Computed values

When Hf_1 on Ag(100) is calculated with r²SCAN+rVV10, the shortest interatomic distance to Ag at the top of the lowest hopping barrier is 2.58 Å, the height above the topmost atom of the clean surface at the saddle point of the lowest-barrier hop is 1.78 Å, the Bader charge at the transition state of the lowest-barrier hop is 0.96 e and the adatom local spin magnetic moment, magnitude, by Hirshfeld analysis at the saddle of the minimum-barrier hop is 1.07 μB.